Calculated properties

Ni3O5B in P2/m, No. 10 was studied in r²SCAN (remark: the magnetic order is undecided), where its net spin moment equals 0.11 μ_B/atom.

KMn2FeS4 in P2/c was studied in r²SCAN (remark: the magnetic order is undecided), where its net spin moment equals 0.00 μ_B/atom.

NiNa5S4 in P21/m, No. 11 was studied in r²SCAN, where its net spin moment equals 0.00 μ_B/atom.

Within r²SCAN, Ir6FeMn3 in Pmma, No. 51 is found to have a net spin moment of 0.00 μ_B/atom.

Within r²SCAN, MnAs2 in C2/m (remark: the magnetic order is undecided) is found to have a net spin moment of 0.00 μ_B/atom.

AgNO in C2/m, No. 12 was studied in r²SCAN+rVV10, where its net spin moment equals 0.00 μ_B/atom.

UOI4 in I4/m was studied in r²SCAN+rVV10, where its net spin moment equals 0.00 μ_B/atom.

CsPbAlTe3 in Cmcm was studied in r²SCAN, where its net spin moment equals 0.00 μ_B/atom.

Within r²SCAN+rVV10, WMoTe4 in Pmn21 is found to have a net spin moment of 0.00 μ_B/atom.

Zn2SnS4 in Imma was studied in r²SCAN+rVV10, where its net spin moment equals 0.00 μ_B/atom.

Within r²SCAN+rVV10, Cr5Cu2Se8 in Pm, No. 6 is found to have a net spin moment of 1.07 μ_B/atom.

Y3PS3 in Pm-3m was studied in r²SCAN, where its net spin moment equals 0.00 μ_B/atom.

Within r²SCAN, Mg2Sr2ON2 in R-3m, No. 166 is found to have a net spin moment of 0.00 μ_B/atom.

Within r²SCAN, KB2H7 in P212121, No. 19 is found to have a net spin moment of 0.00 μ_B/atom.

columbite calcium metaniobate was studied in HSE06, where its net spin moment equals 0.00 μ_B/atom.

AlP3O9 in R32 was studied in r²SCAN, where its net spin moment equals 0.00 μ_B/atom.

Within r²SCAN, PdIr2OsTa4 in P4/mmm, No. 123 is found to have a net spin moment of 0.00 μ_B/atom.

Within PBEsol, Sc2S3-type lutetium(III) selenide is found to have a net spin moment of 0.00 μ_B/atom.

Within r²SCAN, RaFe2S4 in I422 is found to have a net spin moment of 0.00 μ_B/atom.

SmCuS2 in P21/c was studied in r²SCAN (remark: 4f moments left out), where its net spin moment equals 0.00 μ_B/atom.

Within PBE, Cs2SrPt2 in Ibam is found to have a net spin moment of 0.00 μ_B/atom.

Within r²SCAN, PdSmSb2 in P4/nmm, No. 129 (remark: 4f moments left out) is found to have a net spin moment of 0.00 μ_B/atom.

Within r²SCAN+U, FeSbOF6 in C2, No. 5 is found to have a net spin moment of 0.00 μ_B/atom.

MoCrK2O2F4 in C2/m, No. 12 was studied in PBE, where its net spin moment equals 0.00 μ_B/atom.